Computed values

DFT-PBE gives As2 Ba1 Fe1 Zn1 (Pnma) a formation enthalpy of -0.53 eV per atom.
PBE+U gives Co5 Ge4 Na2 O14 (P-1) a cell length a of 5.774 angstrom, a unit-cell parameter b of 7.869 angstrom and a lattice constant c of 8.394 angstrom.
DFT-PBEsol predicts that Mg2 O3 Zn1 (C2/m) ((001) in-plane biaxial strain of -3%) has a CBM effective mass of 0.31 mₑ.
WC predicts that Ba1 O6 Ru2 Sr1 (Imm2) has a mean density of states in a window of roughly ±0.2 eV centred on E<sub>F</sub> of 0.573 states/eV per atom, a spin polarization near the Fermi level of -2.23 % and a maximum spin magnetic moment on a single atom of 0.996 μ_B.
DFT-r2SCAN predicts that O6 Si2 Zr1 (C222) has a V/N of 17.1 Å3/atom.
PET-OMAD-S (machine-learned potential) gives AlB5N5P (P3m1) (remark: doubtful: it includes the strain energy of another functional's geometry) a formation enthalpy of -0.44 eV per atom.
DFT-PBEsol gives Pb6 Se1 Te5 (P2/m) (+1.5% [100]/[001] shear strain) an average nearest-neighbor distance ⟨d<sub>NN</sub>⟩ of 3.148 angstrom, a minimum first-shell distance around Se of 3.075 angstrom and a distance from Se to its farthest first-shell neighbor of 3.115 angstrom.
r2SCAN+D3(BJ) gives Sb4S3Se3 (P2/m) a formation enthalpy of -0.28 eV per atom.